compound & case & functional & remark & result \\
\hline
m-phase Hf0.5Zr0.5O2 (P21/c) with a titanium content of 12.5% of all cations & stress-free, one quasi-random Hf14Zr14Ti4O64 cell & r²SCAN+rVV10 & - & monoclinic cell angle 99.2 °; crystal volume per cation-sublattice site 33.97 Å³ \\
m-phase ZrO2 (P21/c) with a titanium content of 18.8% of all cations & stress-free, one quasi-random Zr26Ti6O64 cell & r²SCAN+rVV10 & - & monoclinic cell angle 99.2 °; crystal volume per cation-sublattice site 34.12 Å³ \\
Sc-doped m-HfO2 (space group P21/c), 6.25 cat.% Sc, with 1.56% compensating and 3.12% uncompensated vacancies on the O sites & stress-free, one quasi-random Hf30Sc2O61 cell & r²SCAN+rVV10 & - & monoclinic cell angle 99.2 °; crystal volume per cation-sublattice site 34.12 Å³ \\
Hf0.5Zr0.5O2:Nb,N (P21/c monoclinic) with 6.25% cation-site Nb and 3.12% anion-site N & stress-free, one quasi-random Hf15Zr15Nb2O62N2 cell & r²SCAN+rVV10 & - & monoclinic cell angle 99.3 °; crystal volume per cation-sublattice site 34.58 Å³ \\
Mg-substituted m-phase ZrO2 (P21/c) with a Mg cation fraction of 3.12% and a compensating O-vacancy fraction of 1.56% & clamped to the polar phase's (001) plane at -1% biaxial strain, in its own lowest orientation, one quasi-random Zr31MgO63 cell & r²SCAN+rVV10 & - & monoclinic cell angle 98.3 °; crystal volume per cation-sublattice site 34.40 Å³; average in-plane normal stress, (σ_1 + σ_2)/2, tension positive -5.1 GPa \\
monoclinic (P21/c) ZrO2 with Cr on 6.25% of the cation sites and compensating vacancies on 1.56% of the O sites & stress-free, one quasi-random Zr30Cr2O63 cell & r²SCAN+rVV10 & - & monoclinic cell angle 99.2 °; crystal volume per cation-sublattice site 34.91 Å³; total magnetization of the cell, spin only, initialized ferromagnetically 6 Bohr magnetons \\
Ni-substituted m-phase Hf0.5Zr0.5O2 (P21/c) with a Ni cation fraction of 6.25% and a compensating O-vacancy fraction of 3.12% & stress-free, one quasi-random Hf15Zr15Ni2O62 cell & r²SCAN+rVV10 & - & monoclinic cell angle 99.4 °; crystal volume per cation-sublattice site 34.53 Å³; total magnetization of the cell, spin only, initialized ferromagnetically 4 Bohr magnetons \\
m-phase Hf0.5Zr0.5O2 (P21/c) containing gadolinium at 12.5% and tantalum at 12.5% of all cations & stress-free, one quasi-random Hf12Zr12Gd4Ta4O64 cell & r²SCAN+rVV10 & - & monoclinic cell angle 98.9 °; crystal volume per cation-sublattice site 35.02 Å³ \\
monoclinic (P21/c) ZrO2 with Y on 6.25% of the cation sites, Ga on 6.25% of the cation sites and compensating vacancies on 3.12% of the O sites & stress-free, one quasi-random Zr28Y2Ga2O62 cell & r²SCAN+rVV10 & - & monoclinic cell angle 98.9 °; crystal volume per cation-sublattice site 35.11 Å³ \\
monoclinic (P21/c) ZrO2 with Lu on 6.25% of the cation sites and compensating vacancies on 1.56% of the O sites & clamped to the polar phase's (001) plane at 0% biaxial strain, in its own lowest orientation, one quasi-random Zr30Lu2O63 cell & r²SCAN+rVV10 & - & monoclinic cell angle 98.6 °; crystal volume per cation-sublattice site 35.00 Å³; average in-plane normal stress, (σ_1 + σ_2)/2, tension positive -1.0 GPa \\
Y-substituted m-phase ZrO2 (P21/c) with an Y cation fraction of 18.8% and a compensating O-vacancy fraction of 4.69% & stress-free, one quasi-random Zr26Y6O61 cell & r²SCAN+rVV10 & - & monoclinic cell angle 98.5 °; crystal volume per cation-sublattice site 35.98 Å³ \\
Hf0.5Zr0.5O2 in the monoclinic P21/c structure with 1.56% O-site vacancies, uncompensated & clamped to the polar phase's (001) plane at -2% biaxial strain, in its own lowest orientation, one quasi-random Hf16Zr16O63 cell & r²SCAN+rVV10 & - & monoclinic cell angle 97.9 °; crystal volume per cation-sublattice site 33.55 Å³; average in-plane normal stress, (σ_1 + σ_2)/2, tension positive -9.8 GPa \\
m-phase ZrO2 (P21/c) containing barium at 6.25% and tungsten at 6.25% of all cations & stress-free, one quasi-random Zr28Ba2W2O64 cell & r²SCAN+rVV10 & - & monoclinic cell angle 97.4 °; crystal volume per cation-sublattice site 36.44 Å³ \\
monoclinic (P21/c) HfO2 with Zr on 50% of the cation sites, with the dopants filling adjacent cation planes in turn, normal to the polar phase's c axis & stress-free, Hf16Zr16O64 cell & r²SCAN+rVV10 & - & monoclinic cell angle 99.2 °; crystal volume per cation-sublattice site 34.63 Å³ \\
HfO2:V,N (P21/c monoclinic) with 3.12% cation-site V and 1.56% anion-site N & stress-free, one quasi-random Hf31VO63N cell & r²SCAN+rVV10 & - & monoclinic cell angle 99.3 °; crystal volume per cation-sublattice site 34.13 Å³ \\
Al-doped m-ZrO2 (space group P21/c), 6.25 cat.% Al, with 1.56% compensating and 3.12% uncompensated vacancies on the O sites & stress-free, one quasi-random Zr30Al2O61 cell & r²SCAN+rVV10 & - & monoclinic cell angle 99.2 °; crystal volume per cation-sublattice site 34.56 Å³ \\
vacancy-compensated N-doped HfO2 (monoclinic, P21/c) with 9.38% N on anion sites and 4.69% vacancies on O sites & stress-free, Hf32O55N6 cell & r²SCAN+rVV10 & - & monoclinic cell angle 98.7 °; crystal volume per cation-sublattice site 34.28 Å³ \\
monoclinic (P21/c) ZrO2 with Gd on 6.25% of the cation sites, Ce on 3.12% of the cation sites and compensating vacancies on 1.56% of the O sites & stress-free, one quasi-random Zr29Gd2CeO63 cell & r²SCAN+rVV10 & - & monoclinic cell angle 98.6 °; crystal volume per cation-sublattice site 35.58 Å³ \\
Sr-substituted m-phase HfO2 (P21/c) with a Sr cation fraction of 6.25% and a compensating O-vacancy fraction of 3.12% & clamped to the polar phase's (001) plane at 0% biaxial strain, in its own lowest orientation, one quasi-random Hf30Sr2O62 cell & r²SCAN+rVV10 & - & monoclinic cell angle 97.7 °; crystal volume per cation-sublattice site 34.61 Å³; average in-plane normal stress, (σ_1 + σ_2)/2, tension positive -0.9 GPa \\
Sc-substituted m-phase HfO2 (P21/c) with a Sc cation fraction of 6.25% and a compensating O-vacancy fraction of 1.56% & clamped to the polar phase's (001) plane at 0% biaxial strain, in its own lowest orientation, one quasi-random Hf30Sc2O63 cell & r²SCAN+rVV10 & - & monoclinic cell angle 98.7 °; crystal volume per cation-sublattice site 34.02 Å³; average in-plane normal stress, (σ_1 + σ_2)/2, tension positive -0.9 GPa \\
monoclinic (P21/c) Hf0.5Zr0.5O2 with Mg on 3.12% of the cation sites and compensating vacancies on 1.56% of the O sites & clamped to the polar phase's (001) plane at -1% biaxial strain, in its own lowest orientation, one quasi-random Zr16Hf15MgO63 cell & r²SCAN+rVV10 & - & monoclinic cell angle 98.3 °; crystal volume per cation-sublattice site 33.98 Å³; average in-plane normal stress, (σ_1 + σ_2)/2, tension positive -5.2 GPa \\
monoclinic (P21/c) HfO2 with N on 3.12% of the anion sites and compensating vacancies on 1.56% of the O sites & stress-free, Hf32O61N2 cell & r²SCAN+rVV10 & - & monoclinic cell angle 99.4 °; crystal volume per cation-sublattice site 34.36 Å³ \\
m-phase ZrO2 (P21/c) containing scandium at 6.25% and niobium at 6.25% of all cations & stress-free, one quasi-random Zr28Sc2Nb2O64 cell & r²SCAN+rVV10 & - & monoclinic cell angle 99.2 °; crystal volume per cation-sublattice site 34.72 Å³ \\
monoclinic (P21/c) HfO2 with Sn on 37.5% of the cation sites & stress-free, one quasi-random Hf20Sn12O64 cell & r²SCAN+rVV10 & the monoclinic phase is strongly distorted & monoclinic cell angle 95.0 °; crystal volume per cation-sublattice site 35.02 Å³ \\